Computed values

Hf5Si3 (hafnium silicide) (P-31m), La at the Hf position (15-fold site), sublattice concentration 1/30 by HSEsol => density of states within about 0.4 eV of the Fermi energy 0.368 states/eV per atom
Y2IrNi intermetallic (P2_1/m), (010) face, d_slab = 6.1 Å by HSE => computed band gap 0.00 eV